Simulation summary

r2SCAN+rVV10 run on oxygen-deficient tetragonal HfO2 (P42/nmc), 3.12% of O sites vacant with no charge compensation, Hf32O62 cell, energetically most favorable orientation of this phase when held to the polar phase's (111) plane at +2% equibiaxial strain (remark: the tetragonal cell is distorted, and is tetragonal only on average) finished: mean Bader net atomic charge on hafnium = 2.65 e
r2SCAN+rVV10 run on nonpolar orthorhombic Pbcn polymorph of Hf0.5Zr0.5O2, polar-phase (011) in-plane lattice, ε_∥ = +2%, this phase in its lowest-energy epitaxial orientation, single quasirandom Hf16Zr16O64 supercell finished: mean Bader net atomic charge on hafnium = 2.74 e, mean Bader net atomic charge on zirconium = 2.71 e, mean Bader net atomic charge on oxygen = -1.36 e